First-principles data

PBEsol gives S incorporated on the O sublattice (next to 1 Mn and 2 Ti) in TiMnO4 in P21/c (1 in 24) a net spin moment of the cell of 0.000 μB and a largest spin moment on one atom of 2.368 μB.

HSE06 predicts that a neutral Fe self-interstitial in α-iron(II) molybdate (24-atom cell) (remark: doubtful) has a net spin moment of the cell of 18 μB and a largest spin moment on one atom of 4.005 μB.

HSE06 gives Cr incorporated on the vanadium sublattice in MgV2O4 in I41/amd (1 in 8) a net spin moment of the cell of 1 μB and a largest spin moment on one atom of 2.600 μB.

rev-vdW-DF2 predicts that Au substituting for Mn in CdMnBr4 in R-3m (1 in 4) (remark: doubtful: the moment doesn't fit the electron count, so bands are partly filled on this k-mesh) has a net spin moment of the cell of 14.96 μB and a largest spin moment on one atom of 4.402 μB.

r2SCAN gives W incorporated on the Lu sublattice in zircon-type lutetium orthovanadate in I41/amd (25% W) a net spin moment of the cell of 1 μB.

LAK predicts that V substituting for W in Mg3WN4 in Pmn21 (1 in 4) has a net spin moment of the cell of 1 μB and a largest spin moment on one atom of 0.228 μB.

OFR2 gives Co incorporated on the Au sublattice (6-fold site) in ordered AuBr0.5I0.5 in Cmme (1 in 16) a net spin moment of the cell of 1.999 μB and a largest spin moment on one atom of 1.903 μB.

r2SCAN predicts that Mn substituting for Zn (site 3 of 4) in Cd3Zn4O7 in Cm (1 in 12) has a net spin moment of the cell of 4.92 μB and a largest spin moment on one atom of 4.083 μB.